{"compound": "AlSb", "space_group": "F-43m", "system": "interstitial Cu, charge +1, no free-carrier scattering, 1e20 defects/cm³", "method": "r2SCAN + T-matrix and Boltzmann transport", "remark": "this method missed its lab check on dopants that give free carriers; the defect's scattering is probably a little low", "lattice thermal conductivity at 300 K with a boundary scattering length of 20 nm [W/(m K)]": 4.70, "lattice thermal conductivity at 300 K with a boundary scattering length of 100 nm [W/(m K)]": 10.2, "lattice thermal conductivity at 300 K with a boundary scattering length of 1000 nm [W/(m K)]": 19.4}
{"compound": "a-In-Ga-O (cation ratio In:Ga = 1:5)", "system": "O atom (bonded to 3 Ga at 1.87 to 2.00 Å), pristine, quenched model 7", "method": "r2SCAN with semicore states", "remark": "such values missed their lab check; a learned potential made the glass", "¹⁷O quadrupolar coupling constant C_Q [MHz]": 3.35}
{"compound": "rutile titanium dioxide", "system": "Fe-on-Ti substitution (FeTi), μ_tot(q = 0) = 4 μB, μ_tot(q = -1) = 5 μB", "method": "HISS", "remark": "depends on the cell's size; this method missed its lab check", "acceptor level (0/-) above Ev [eV]": 0.71, "acceptor level (0/-) below Ec [eV]": 3.44}
{"compound": "CH₃CCH₂* → CH₃C* + CH₂* on the Al/Cu-terminated θ-CuAl₂(101) surface", "method": "optB88-vdW//rev-vdW-DF2", "remark": "the same calculation in rev-vdW-DF2 missed its lab check", "forward activation barrier from the adsorbed reactant [eV]": 1.54}